First-principles data

We ran r²SCAN+rVV10 on a surface Si atom (bonded to 3 Si, and to Si of the adsorbate; 0.2 Å below the adsorbate-free surface's top heavy atom) beside reacted SiMe3F (split into C3H9Si (on Si) and F (on Si)) on bare Si(100), with buckled dimers (p(2×2)) (coverage 0.85 per nm²) (remark: other products may be lower) and found that its shortest Si–Si bond length is 2.36 Å, its largest bonded Si–Si distance is 2.41 Å and its Si–Si bond length to the adsorbate is 2.35 Å.
We ran r²SCAN ΔSCF on r²SCAN+rVV10 geometries on a C atom (in CH3; bonded to 3 H, and to 3 Rh of the surface) of reacted ZnMe2 (split into CH3Zn (on Rh) and CH3 (on Rh)) on bare Rh(111) surface (coverage 1.01 per nm²) (remark: its lab check passed, but had no case like this; other products may be lower) and found that its C 1s binding energy (referenced to the Fermi level, calibrated to one measured line) is 284.01 eV.
We ran harmonic transition-state theory on r²SCAN+rVV10//rev-vdW-DF2 on the dissociation of an adsorbed C6 chain into 2 adsorbed CCC fragments on the Ru(0001) surface (chain-C6: a chain of bare carbon atoms) (remark: the same calculation in rev-vdW-DF2 missed its lab check on barriers) and found that its log10 of the rate constant of the forward reaction in s⁻¹ at 200 °C is -1.5, its log10 of the rate constant of the forward reaction in s⁻¹ at 300 °C is 0.9, its log10 of the rate constant of the forward reaction in s⁻¹ at 400 °C is 2.5 and its log10(k_rev/s⁻¹) at 300 °C, per site at unit coverages is -2.7.
When the reaction Si-N + H2O → Si-OH + H-N of one molecule with one Si-N bond in amorphous SiOCN with 11 at.% H (Si40O40N18C10H14 model) (at one 1.76 Å bond picked as typical, with the attacked Si bonded to 2 O and 2 N, and the leaving N to 3 Si at angles of 119° and 124° to the bond) is calculated with r²SCAN on r²SCAN+rVV10 geometries (remark: barely checked against measurements; the glass is a bond-switching model; probably about 0.2 eV too low, to judge by coupled cluster on molecules; includes a lasting rearrangement of the glass), the energy of the transition state with respect to the separated reactants (free molecule and glass) is 1.60 eV.
When a Zn atom (bonded to 4 O; 2.39 Å from the defect) at interstitial H (charge -1; as a hydroxyl; nearest metals Zn at 2.4 Å, Ga at 2.5 Å, Zn at 3.0 Å, In at 3.2 Å and Ga at 3.3 Å) in amorphous phase of In-Ga-Zn-O with 4:2:3 cation stoichiometry is calculated with LAK on r²SCAN geometries (remark: such values missed their lab check; a learned potential made the glass; it may ionize in a larger cell; metals trap two of the electrons, and in HSE06 such forms are almost never as stable as charge +1; includes a lasting rearrangement of the glass), the ⁶⁷Zn C_Q is 11.9 MHz.
We ran RPBE//PBE0-D3(BJ) on the gas-phase reaction SiBr(CH3)3 → SiBr(CH3)2 + CH3 (remark: not checked against measurements) and found that its ΔH_r(T = 298 K) is 334.6 kJ/mol.
When a single gas-phase pair of neutral Sr atoms (lowest electronic state found, spin-unrestricted) is calculated with scalar-relativistic ωB97M-V (remark: unlike r2SCAN's), the N_α − N_β at R = 0.3 Å is 2, the N_α − N_β at R = 1.1 Å is 0.00, the N_α − N_β at R = 1.2 Å is 2, the N_α − N_β at R = 1.3 Å is 2, the N_α − N_β at R = 1.4 Å is 2 and the N_α − N_β at R = 3 Å is 2.
We ran DFT-r2SCAN on a Zn atom (bonded to 4 O; 2.57 Å from the defect) at interstitial H (charge +1; as a hydroxyl; nearest metals Zn at 2.6 Å, Zn at 2.6 Å, In at 2.8 Å, In at 2.9 Å and Ga at 3.2 Å) in a-InGaZnO4 at a low density of 5.24 g/cm³ (remark: such values missed their lab check; a learned potential made the glass) and found that its ⁶⁷Zn C_Q is 18.1 MHz and its asymmetry parameter η of the electric field gradient tensor is 0.72.
When the aqueous cleavage of the Si-O bond of Si(OSiH3)2(OH)-OSiH3 (a cluster model of SiO2) by H3PO4 (3 further explicit waters, etchant at 1 mol/L, associative path) is calculated with PBE0-D3(BJ)/SMD//B3LYP-D4 (remark: this method missed its lab check; in ωB97M-V/SMD it lies below a neighboring minimum, so is no barrier from that side), the free energy of activation from the separated reactants to the first transition state at 25 °C (Si–O bond formation with 2 hydrogen transfers) is 69.1 kJ/mol.
We ran PBEsol on rescaled r²SCAN geometries on the Ti_Al + O_i defect complex in Al in Fm-3m (108-site supercell, 3.48 Å apart, sharing 2 host neighbours, O beside 4 Al) (remark: not checked against measurements; takes r2SCAN's k-mesh correction, which is too large for this functional; the interaction reaches far, so further shells and periodic images may matter) and found that its pair binding energy (positive when binding is favorable) is -0.059 eV.
When a Nb-on-Si substitution in β-Si3N4 in P63/m (charge +1, no free-carrier scattering, 1e20 defects/cm³, averaged over directions) is calculated with r²SCAN + T-matrix and Boltzmann transport (remark: this method missed its lab check on dopants that give free carriers; the defect's scattering is probably a little low; may not be converged in the phonon mesh; this method makes the pure crystal's conductivity far too high), the κ_L (300 K, defect IFC perturbation only) is 116 W/(m·K).
When the gas-phase dissociative electron attachment e⁻ + ReO3F → ReO3 + F⁻ is calculated with CCSD(T)//ωB97X-D3(BJ) (remark: not checked against measurements; some of this molecule's thresholds have a large triples correction), the thermodynamic threshold energy at 0 K is 2.04 eV.
When Ir(cyclo[CCH2CH2CHCHCH2CH2CH])Cp adsorbed on Ir(111) is calculated with rev-vdW-DF2, the shortest Ir-Ir bond length at the adsorbate/surface interface is 2.55 Å, the shortest adsorbate-to-substrate C–Ir bond distance is 2.03 Å, the largest C-C bond length inside the adsorbate is 1.55 Å and the maximum Ir–C bond distance in the adsorbate is 2.23 Å.
When the reaction H* + H* → H2(g) (recombinative desorption) at two bonded surface atoms (Ga-H and N-H) on otherwise clean Al0.25Ga0.75N(10-10) (1.29 nm² cell) is calculated with r²SCAN+rVV10 (remark: one random arrangement of the alloy), the q_Bader of the reacting Ga atom at the TS is 1.64 e and the q_Bader of the reacting N atom at the TS is -1.84 e.
When heavily doped InGaZnO4 (R3m) in which 3.1×10²¹ aluminum atoms per cm³ replace 25% of the zinc atoms (crystal with Ga and Zn in separate layers, periodic array of neutral dopants, at the undoped r2SCAN lattice, no spin-orbit coupling) is calculated with HSE06 on r²SCAN geometries (remark: not checked against measurements), the Ω_cell × rms electron–dopant matrix element M_kk′ for k and k′ 1.12 Å⁻¹ apart at 2.69 eV from the band edge is 3 eV Å³.
We ran ωB97M-V//r²SCAN+rVV10 on HCl adsorbed on bare zinc-blende ZnS(110) (coverage 0.82 per nm², intact) (remark: the same calculation in r2SCAN+rVV10 missed its lab check) and found that its binding energy to the surface (negative if bound) is -0.49 eV.